Computed values

formula  space group  system  method  result
La8Sb5Te  #82  neutral lanthanum vacancy (site 1 of 2), 28-atom host supercell  hybrid DFT (HSE06)  density of states within about 0.4 eV of the Fermi level 0.755 states/eV per atom
La3CSb  Pm-3m  Sr substituting for La, 1 in 24  hybrid DFT (HSE06)  density of states within about 0.4 eV of the Fermi level 0.560 states/eV per atom
AlMn  #221  rhenium atom occupying an aluminum lattice site, substituted fraction x = 1/16  hybrid DFT (HSE06)  density of states within about 0.4 eV of the Fermi level 0.343 states/eV per atom; spin polarisation near the Fermi level -22.28 %; largest spin moment on one atom 3.927 μB
In3Se2  Fdd2  neutral Se-on-In antisite (5-fold site), 30-atom cell  hybrid DFT (HSE06)  density of states within about 0.4 eV of the Fermi level 0.198 states/eV per atom
VMo3Ge5Si3  Pm  Sn substituting for Ge (site 1 of 5), 1 in 10  hybrid DFT (HSE06)  density of states within about 0.4 eV of the Fermi level 0.207 states/eV per atom
Sc5MgN6  #12  -  DFT (PBEsol)  density of states within about 0.4 eV of the Fermi level 0.353 states/eV per atom; shear modulus (Hill average) 134.3 GPa; Young's modulus (Hill average) 328.3 GPa; Poisson's ratio (Hill average) 0.222; longitudinal speed of sound in a polycrystal 9.502 km/s; transverse speed of sound in a polycrystal 5.680 km/s
ZrSc3Sb2  #115  neutral antisite zirconium on the antimony sublattice, 24-atom host supercell  hybrid DFT (HSE06)  density of states within about 0.4 eV of the Fermi level 0.581 states/eV per atom
SnRe3S4Te4  #160  selenium atom occupying a sulfur lattice site (next to 3 Re), substituted fraction x = 1/16  HISS  density of states within about 0.4 eV of the Fermi level 0.315 states/eV per atom